First-principles data

At the r²SCAN on r²SCAN+rVV10 geometries level, a surface Ir atom (bonded to 9 Ir, and to O of the adsorbate; 1.2 Å below the adsorbate-free surface's top heavy atom) beside intact adsorbed EtOH on Ir(111), with a quarter layer of O in fcc hollows (2×2) (coverage 0.98 per nm²) shows a Bader charge on Ir in the ground state of 0.13 e and a final-state Bader charge of Ir, including the core-hole charge of -0.04 e.